With r²SCAN+rVV10, we obtain for a surface Mo atom (bonded to 2 O and 10 Mo, and to O and C of the adsorbate; 1.1 Å below the adsorbate-free surface's top heavy atom) beside reacted tricarbonyl(1,3-cyclohexadiene)ruthenium (split into C8H8O2Ru (on Mo and O) and CO (on Mo)) on (110) surface of molybdenum with a 2×1 superstructure of oxygen in threefold hollows at half-monolayer coverage (coverage = 0.89/nm2) (remark: other products may be lower) a shortest bond length Mo-O of 2.05 Å, a longest bond length Mo-O of 2.07 Å, a shortest bond length Mo-Mo of 2.62 Å, a longest bond length Mo-Mo of 3.18 Å, a bond length Mo-O (to the adsorbate) of 2.35 Å and a bond length Mo-C (to the adsorbate) of 2.67 Å.